Simulation summary

At the vdW-DF-C09 level, a (001) slab of Pd₂Pt₃Fe₄ (C2/m) (23.0 Å thick film) shows a net moment of 1.56 μB per atom.

At the PET-MAD-S 1.6 (machine-learned potential) level, Ra₂Si (Fm-3m) shows an energy of formation of -0.29 eV per atom.

According to DFT (r2SCAN), Ti substituting for V (4-fold site) in V3C2 (Cmcm) (1 in 18) has a density of states within about 0.4 eV of the Fermi level of 0.462 states/eV per atom.

According to v2-sregTM, the (10-11) surface of Ag3Al4 (R-3m) (7.6 Å film) has a theoretical band gap of 0.00 eV.